* rhombohedral MnCdC2O6 (R-3, #148): PBE+U highest spin magnetic moment among all atomic sites 4.650 μ_B